Calculated properties

| formula | space group | system | method | remark | result | experimental value |
|---|---|---|---|---|---|---|
| CCrTa | No. 156 | - | DFT (PBEsol) | - | density of states within about 0.2 eV of the Fermi level 0.433 states/eV per atom; mean Fermi velocity 3.951 10⁵ m/s; shear modulus (Hill average) 145.5 GPa; Young's modulus (Hill average) 367.5 GPa; elastic constant C11 503.4 GPa; elastic constant C12 133.1 GPa | - |
| Al4PN2Sb | Pm | - | DFT-LDA | - | density of states within about 0.2 eV of the Fermi level 0.139 states/eV per atom | - |
| SnTaV2 | No. 63 | - | HSE06 hybrid DFT | - | density of states within about 0.2 eV of the Fermi level 0.497 states/eV per atom | - |
| In2SbSe | P4/mmm | - | MS-B86bl | - | density of states within about 0.2 eV of the Fermi level 0.333 states/eV per atom; mean Fermi velocity 9.702 10⁵ m/s | - |
| AgAuZn2Zr2 | No. 187 | at 5 GPa | SOGGA | - | density of states within about 0.2 eV of the Fermi level 0.491 states/eV per atom | - |
| Ag3Zr2 | No. 129 | +2% biaxial strain in the (100) plane, other dimensions held | mBEEF | - | density of states within about 0.2 eV of the Fermi level 0.600 states/eV per atom | - |
| CuO | P42/mmc | - | TM | - | density of states within about 0.2 eV of the Fermi level 0.561 states/eV per atom; mean Fermi velocity 2.960 10⁵ m/s | - |
| HfNbS2Te2 | No. 156 | - | optPBE-vdW | - | density of states within about 0.2 eV of the Fermi level 0.625 states/eV per atom | - |
| AlCo3 | No. 225 | - | AM05 | - | density of states within about 0.2 eV of the Fermi level 1.339 states/eV per atom; mean Fermi velocity 1.896 10⁵ m/s; spin polarisation near the Fermi level -65.59 %; largest spin moment on one atom 1.613 μB | - |
| Hf2MoN | No. 71 | - | TM | - | density of states within about 0.2 eV of the Fermi level 0.657 states/eV per atom; mean Fermi velocity 2.929 10⁵ m/s | - |
| BGaIn2P2Sb2 | No. 25 | - | DFT-LDA | - | density of states within about 0.2 eV of the Fermi level 0.140 states/eV per atom | - |
| NbRh | No. 10 | at 12 GPa | r2SCAN+D3(BJ) | - | density of states within about 0.2 eV of the Fermi level 0.893 states/eV per atom | - |
| Cr4TiV | No. 216 | - | MS-PBEl | - | density of states within about 0.2 eV of the Fermi level 0.649 states/eV per atom | - |
| AsCo2SiY | No. 107 | on the lattice of YCo2SiP | HSE06 hybrid DFT | - | density of states within about 0.2 eV of the Fermi level 0.285 states/eV per atom; spin polarisation near the Fermi level 0.59 %; largest spin moment on one atom 0.950 μB | - |
| LiMoOsAl | F-43m | - | r2SCAN meta-GGA | - | density of states within about 0.2 eV of the Fermi level 0.101 states/eV per atom | - |
| CdPd2Cu | Fm-3m | on the lattice of ZnPd2Cu | r2SCAN+rVV10 | - | density of states within about 0.2 eV of the Fermi level 0.182 states/eV per atom; mean Fermi velocity 9.777 10⁵ m/s | - |
| HfPd6Zn | No. 123 | - | HISS | - | density of states within about 0.2 eV of the Fermi level 0.356 states/eV per atom | - |
| Mo3Ni | Pm-3n | - | HSE06 hybrid DFT | - | density of states within about 0.2 eV of the Fermi level 0.759 states/eV per atom; shear modulus (Hill average) 114.4 GPa; Young's modulus (Hill average) 301.4 GPa; elastic constant C11 524.5 GPa; elastic constant C12 151.6 GPa; elastic constant C44 81.54 GPa | - |
| MoCu4Al3 | P4/mmm | on the lattice of MoRu4Al3 | r2SCAN meta-GGA | - | density of states within about 0.2 eV of the Fermi level 0.446 states/eV per atom; spin polarisation near the Fermi level 39.75 %; largest spin moment on one atom 1.128 μB | - |
| CN4Ta3V2 | No. 187 | - | DFT-LDA | - | density of states within about 0.2 eV of the Fermi level 0.416 states/eV per atom | - |
| Hf2ZrRh | P4/mmm | +0.8% uniaxial strain along [110] | DFT (PBEsol) | - | density of states within about 0.2 eV of the Fermi level 0.903 states/eV per atom; mean Fermi velocity 3.574 10⁵ m/s; energy relative to the unstrained cell 0.512 meV/atom; uniaxial stress, positive in tension 1.073 GPa | - |
| RbCO3 | R-3c | -3.6% biaxial strain in the (11-20) plane, other dimensions held | r2SCAN meta-GGA | doubtful: the average over energy may be far from the value at the Fermi level itself, and can even change the other way | density of states within about 0.2 eV of the Fermi level 1.092 states/eV per atom | - |
| NiB | Cmcm | - | HISS | - | density of states within about 0.2 eV of the Fermi level 0.178 states/eV per atom; mean Fermi velocity 7.505 10⁵ m/s | - |
| Ag3Ni5 | No. 65 | on the lattice of Pd5Ag3 | AM05 | doubtful | density of states within about 0.2 eV of the Fermi level 1.759 states/eV per atom | - |
| NSeTiZr | No. 160 | - | r2SCAN meta-GGA | - | density of states within about 0.2 eV of the Fermi level 0.540 states/eV per atom; mean Fermi velocity 4.090 10⁵ m/s; Drude plasma energy (mean over directions) 4.269 eV; Drude plasma energy (in the basal plane) 4.377 eV; Drude plasma energy (along c) 4.046 eV; resistivity times mean free path, ρλ (mean over directions) 12.59 10⁻¹⁶ Ω m² | - |
| Mn3Si | Fm-3m | -2.4% uniaxial strain along [001] | r2SCAN meta-GGA | - | density of states within about 0.2 eV of the Fermi level 0.453 states/eV per atom; mean Fermi velocity 2.845 10⁵ m/s; spin polarisation near the Fermi level -88.84 %; largest spin moment on one atom 1.643 μB | unstrained Mn3Si (DO3, Fm-3m): ordered moment = 0.19 μB (for Mn, A,C site) |
| Au2GeS3TeZn | No. 8 | - | WC | - | density of states within about 0.2 eV of the Fermi level 0.104 states/eV per atom | - |
| S3SnTeZr | No. 156 | - | HSE06+D3(BJ) | - | density of states within about 0.2 eV of the Fermi level 0.182 states/eV per atom | - |
| MoNbRu | No. 129 | - | HSE06 hybrid DFT | - | density of states within about 0.2 eV of the Fermi level 0.443 states/eV per atom | - |
| CaPt2Y | No. 123 | - | DFT (PBEsol) | - | density of states within about 0.2 eV of the Fermi level 0.420 states/eV per atom; mean Fermi velocity 7.045 10⁵ m/s | - |
| C3Ta2Ti2 | No. 12 | - | r2SCAN meta-GGA | - | density of states within about 0.2 eV of the Fermi level 0.310 states/eV per atom | - |
| CaCuGaLa | No. 216 | - | rVV10 | - | density of states within about 0.2 eV of the Fermi level 0.717 states/eV per atom; mean Fermi velocity 4.231 10⁵ m/s | - |